Simulation summary

Within binary-encounter-Bethe (BEB) theory on G0W0 levels//ωB97X-D3(BJ), gaseous SbO(OH)2 (name: dihydroxooxoantimony) (remark: not checked against measurements) is found to have a total electron-impact ionization cross section at 100 eV of 9.35 Å², a total electron-impact ionization cross section at 200 eV of 7.78 Å², a total electron-impact ionization cross section at 500 eV of 4.75 Å² and a total electron-impact ionization cross section at 1000 eV of 2.92 Å².
Within r2SCAN on HSE06 geometries, a Sn-vacancy complex (Sn_{C}–V_{C}) in carbon (space group Fd-3m) (charge -1, spin 1/2, about C2h symmetry, nucleus: C with 4 C at 1.52 to 1.56 Å, 1.52 Å from the atom with the most spin, mean of 4 alike) is found to have a net spin on the atom (in its Voronoi cell) of 0.004 electrons.
interstitial Mn in amorphous HfO2 (total charge +2, sample mean over the set of cells) was studied in HSE06 on r2SCAN geometries (remark: not checked against measurements; a learned potential made the glass), where its barrier to migrate 10 Å from its lowest site equals 3.11 eV.
Within PBEsol ΔSCF on r2SCAN+rVV10 geometries, a Cl atom (in Cl2H2O2V; bonded to V) of the adsorbed product of the step O-VOCl2* + H2O → O-VCl2(OH)2* (earlier: VOCl3 binds at O-H and loses Cl as HCl) on α-cristobalite SiO2(101) with 4.9 single silanols per nm² (coverage 0.61 per nm²) (remark: not checked against measurements; the product may have lower forms) is found to have a core-level Cl 2p3/2 binding-energy shift (relative to Cl bonded to V in gaseous VOCl3) of -1.09 eV.
Within hybrid DFT (HSE06), Al-site Os (Os_{Al}) in α-aluminum oxide (charge 0, spin 1/2, about C3 symmetry, nucleus: Al with 6 O at 1.85 to 1.99 Å, 3.55 Å from the atom with the most spin, mean of 3 alike) (remark: the isotropic part lacks core polarization) is found to have an isotropic ²⁷Al hyperfine coupling a of 3.23 MHz and an axial ²⁷Al hyperfine coupling b (A∥ = a + 2b) of 0.69 MHz.
Within DFT (r2SCAN), interstitial Sb (Sb_{i}) diffusion in c-boron nitride (path: the lowest for long-range travel, charge +3) (remark: depends on the cell's size; a rival form or path lies close; not checked against measurements) is found to have a lowest principal value of the saddle's elastic dipole less the ground state's orientation average (positive if it expands the crystal) of -10.8 eV, a middle principal value of the saddle's elastic dipole less the ground state's orientation average (positive if it expands the crystal) of 9.4 eV and a highest principal value of the saddle's elastic dipole less the ground state's orientation average (positive if it expands the crystal) of 49.0 eV.
The reaction 1/2 S2(g) → S(surface) on initially bare Mo(211), after adsorbing 6.2 S per nm² (0.97 nm² cell) was studied in rev-vdW-DF2//r2SCAN+rVV10 (remark: r2SCAN+rVV10 missed its lab check; r2SCAN+rVV10's magnetism here may be an artefact), where its mean reaction energy (from zero up to this coverage) equals -3.52 eV and its mean reaction energy (from 4.1 per nm² up to this coverage) equals -3.29 eV.
Within DD-PBE0 on HSE06 geometries, F on O's site next to Y on Hf's site in monoclinic HfO2 (space group P21/c) (charge -1, spin 1/2, on the O site with 3 Hf at a mean 2.08 Å, about C1 symmetry, nucleus: Y with 6 O at 2.15 to 2.33 Å and 1 F at 2.24 Å, part of the defect, 4.22 Å from the atom with the most spin) is found to have a net spin on the atom (in its Voronoi cell) of 0.000 electrons.
F at the (10-13)[1-210] symmetric tilt grain boundary in hcp Ru (one solute atom per 0.67 nm²) was studied in RPBE (remark: the same calculation in r2SCAN missed its lab check), where its segregation energy from a substitutional site in bulk Ru (negative if bound) (most stable site) equals -1.46 eV.
Within RPBE//rev-vdW-DF2, the reaction Ni(CH2CHCH2)(Cp)* → Ni(CH2CHCH)(Cp)* + H* on Ni-terminated δ-Ni2Si(100) (axes b < a < c) precovered with 2.9 N(CH3)2 per nm² (1.05 nm² cell) (remark: the layer rearranges into a higher form than its reference, and a lower one may exist; an adsorbate's ring lies on the surface, and has nearly left its metal; the surface itself rearranges; the reactant is unbound in this method, so this means little) is found to have an activation barrier from the adsorbed reactant of 0.74 eV.
Si on Zr's site next to a vacancy of O in monoclinic ZrO2 (space group P21/c) (charge +1, spin 1/2, on the O site with 3 Zr at a mean 2.09 Å, about C1 symmetry, nucleus: Zr with 6 O at 2.04 to 2.35 Å, 3.82 Å from the atom with the most spin) was studied in hybrid DFT (HSE06) (remark: this charge is never the stable one), where its net spin on the atom (in its Voronoi cell) equals 0.321 electrons, its net s spin on the atom (in its PAW sphere) equals 0.037 electrons, its net p spin on the atom (in its PAW sphere) equals 0.005 electrons, its net d spin on the atom (in its PAW sphere) equals 0.140 electrons and its net f spin on the atom (in its PAW sphere) equals 0.001 electrons.
interstitial W in amorphous HfO2 (charge state +5, EF at midgap, averaged over the lowest-energy site of each cell) was studied in PBEsol on r2SCAN geometries (remark: not checked against measurements; a learned potential made the glass; this method may prefer other sites), where its solution energy (against bulk W) equals 1.29 eV and its solution energy (against a free W atom) equals -7.85 eV.
Ti impurity in iridium monosilicide (space group Pnma) (chemical-potential range limited by precipitation of the pure elements or by vacancies forming spontaneously, without other compounds as competing phases) was studied in RPBE on r2SCAN geometries (remark: not checked against measurements), where its equilibrium activation energy of diffusion as an interstitial, from its most stable site (Ir-rich) equals 3.08 eV and its equilibrium activation energy of diffusion as an interstitial, from its most stable site (Si-rich) equals 3.54 eV.
Within r2SCAN on r2SCAN+rVV10 geometries, a Cl atom (in Cl3W; bonded to W, and to Ti of the surface; one of 2 alike) of reacted WCl6 (split into Cl3W (on Si and Ti) and 3 × Cl (on Ti)) on pristine C54 TiSi2(001) (surface coverage 0.64 nm⁻²) (remark: the thin slab distorts; the surface is metastable, as it has a lower form; other products may be lower) is found to have a Bader charge of Cl (ground state) of -0.60 e, a Bader charge of Cl (with the core hole, counting its charge) of -0.05 e and an adsorbate's gain of Bader electrons with the core hole (which overstates the charge transfer) of 0.72.
Within DFT (r2SCAN), GaSb (space group F-43m) (under a constant hydrostatic pressure of 8 GPa, in tension along [111], other stresses relaxed, stress and strain counted from the hydrostatic state) is found to have a strain enthalpy (at 1% tensile strain) of 1.0 meV/atom, a strain enthalpy (at 2.5% tensile strain) of 6.2 meV/atom, a strain enthalpy (at 5% tensile strain) of 24.7 meV/atom, a strain enthalpy (at 7.5% tensile strain) of 54.6 meV/atom, a strain enthalpy (at 10% tensile strain) of 95.1 meV/atom and a strain enthalpy (at 12.5% tensile strain) of 144.6 meV/atom.
Within HSE06 on r2SCAN geometries, a Zn atom (bonded to 4 O; 3.69 Å from the defect) at interstitial H (charge -1; as a hydroxyl; nearest metals Zn at 2.4 Å, Zn at 2.4 Å, Zn at 2.6 Å, Zn at 2.8 Å and In at 2.9 Å) in indium zinc oxide (amorphous, 1 In per 5 Zn) (remark: such values missed their lab check; a learned potential made the glass; it may ionize in a larger cell; metals trap two of the electrons, and in HSE06 such forms are almost never as stable as charge +1; the sign means little, as η is near 1) is found to have a quadrupole coupling C_Q of ⁶⁷Zn of -18.7 MHz.